crystal  symmetry  case  functional  remark  surface energy [J/m2]
Ba2V2O7  C2/m  (110) surface, 12.3 Å film  PET-OMAD-S (machine-learned potential)  doubtful: the cells may differ in a second way, such as a distortion that only some of them made, so their differences needn't come from the stated change  0.37
In₂Sr₃P₄  Pnnm, no. 58  (001) facet, 6.4 Å film  DFT (PBEsol)  -  0.92
Bi₂O₂Se  C2/c, no. 15  (001) facet, 11.5 Å film  DFT (r2SCAN)  -  0.43
Pd₈PtAs₂  C2/m, no. 12  (110) facet, 11.5 Å film  r2SCAN+SOC  doubtful: it includes the strain energy of another functional's geometry  1.39
AgH3NBr  P21/m  (010) surface, 14.8 Å film  hybrid DFT (HSE06)  -  0.07
C40 VSi2  P6422  (11-20) surface, 9.8 Å film  DFT (PBEsol)  -  2.51
HfNiGe  F-43m  (110) surface, 12.3 Å film  vdW-DF3-opt2  doubtful: it includes the strain energy of another functional's geometry  2.43
PtTi₂Si₂  P4/mbm, no. 127  (100) facet, 15.4 Å film  DFT (PBEsol)  -  2.27
Zn₅Cu₄Ag  P4/mmm, no. 123  (110) facet, 8.1 Å film  DFT (PBEsol)  -  1.36
Cu₃Ir  R3̄m, no. 166  (112̄0) facet, 5.2 Å film  hybrid DFT (HSE06)  doubtful: it includes the strain energy of another functional's geometry  2.06
V₃Ti₅C₂N₂  Cm, no. 8  (010) facet, 10.2 Å film  SOGGA  doubtful: it includes the strain energy of another functional's geometry  2.79
AlRhFeHf  F4̄3m, no. 216  (110) facet, 6.5 Å film  DFT (r2SCAN)  doubtful: it includes the strain energy of another functional's geometry  2.19
Al₅NiPd₄  P4/mmm, no. 123  (110) facet, 6.3 Å film  hybrid DFT (HSE06)  doubtful: it includes the strain energy of another functional's geometry  1.41
Co₄RhTi₅  P4/mmm, no. 123  (110) facet, 8.3 Å film  DFT (PBEsol)  -  2.03
Ruddlesden-Popper Fe₂Sr₃O₆  -  (101) facet, 7.5 Å film  AM05  not the ground state; doubtful: it includes the strain energy of another functional's geometry  0.87
Rh₅Ir₃  P4/mmm, no. 123  (110) facet, 3.8 Å film  MACE-MPA-0 (machine-learned potential)  -  2.41
Zn₃CuSc₃Si₂  P6̄2m, no. 189  (101̄0) facet, 11.1 Å film  DFT (r2SCAN)  -  1.73
GaAu  Pnma, no. 62  (100) facet, 12.1 Å film  PET-OMat-S (machine-learned potential)  -  0.66
Al₃Nb₅  I4/mcm, no. 140  (101) facet, 4.5 Å film  DFT (r2SCAN)  -  2.13
HgNa₂F₄  C2/m, no. 12  (001) facet, 5.1 Å film  SevenNet-0 (machine-learned potential)  -  0.25
AlN  P4₂/mnm, no. 136  (110) facet, 13.1 Å film  PET-OMat-S (machine-learned potential)  -  2.28
CuAg₇  Cmmm, no. 65  (100) facet, 15.5 Å film  optPBE-vdW  doubtful: it includes the strain energy of another functional's geometry  1.04
WV₂Si₆  C222, no. 21  (001) facet, 6.4 Å film  HISS  doubtful: it includes the strain energy of another functional's geometry  2.50
Ti4Fe5Ga  P4/mmm  (110) surface, 4.1 Å film  r2SCAN+rVV10  doubtful: it includes the strain energy of another functional's geometry  2.16